{"compound": "Ca3CuGa3Ge2", "space_group": "P-62m", "method": "r2SCAN", "imaginary part of the interband dielectric function at 0.5 eV": 7.1, "imaginary part of the interband dielectric function at 0.75 eV": 12, "imaginary part of the interband dielectric function at 1 eV": 32, "imaginary part of the interband dielectric function at 1.25 eV": 45, "imaginary part of the interband dielectric function at 1.5 eV": 33, "imaginary part of the interband dielectric function at 2 eV": 40}